DFT results

With CHGNet 0.3.0+D3(BJ) (machine-learned potential), we obtain for rhombohedral Ga<sub>5</sub>In<sub>2</sub>PSb<sub>6</sub> (space group R3m) (+3.6% uniaxial strain along [0001]) (remark: doubtful: it relaxed to a cell whose proportions differ from the given one's by over 8%) an E<sub>strained</sub> − E<sub>unstrained</sub> of 3.494 meV atom⁻¹ and a σ<sub>uniaxial</sub> (tensile > 0) of 1.003 GPa.